DFT results

Ba2N2C2S2ICl (Pm) by PBEsol => mean interatomic distance between chlorine and its 4 nearest neighbouring atoms 3.228 Å, mean interatomic distance between iodine and its 4 nearest neighbouring atoms 3.386 Å